Relaxed structures from a DFT study of the gas-phase ligand exchange RuF5 + TiCl4 → RuClF4 + TiCl3F

They can include metastable forms and fragments. Learned potentials proposed many of the starting structures.

The products' complex (4 Cl, 5 F, 1 Ru and 1 Ti atoms, quartet), relaxed in ωB97X-D3(BJ):
11
pbc="F F F"
Ru 1.503 -0.306 0.259
F -0.217 0.411 0.963
F 1.129 -1.865 1.15
F 2.906 -1.058 -0.591
F -2.746 0.169 1.189
F 1.668 1.245 -0.707
Ti -1.81 0.284 -0.259
Cl -3.204 -0.689 -1.618
Cl -0.078 -1.015 -1.386
Cl 2.615 0.509 1.944
Cl -1.766 2.313 -0.944

The reactants' complex (4 Cl, 5 F, 1 Ru and 1 Ti atoms, quartet), relaxed in ωB97X-D3(BJ):
11
pbc="F F F"
Ru 2.061 0.129 -0.242
F 1.965 0.352 -2.05
F 2.364 0.356 1.542
F 3.786 -0.43 -0.435
F 1.312 -1.48 -0.156
F 0.565 1.173 -0.077
Ti -2.382 -0.005 0.281
Cl -1.166 -0.693 1.929
Cl -1.592 -0.709 -1.603
Cl -2.558 2.143 0.29
Cl -4.355 -0.837 0.523
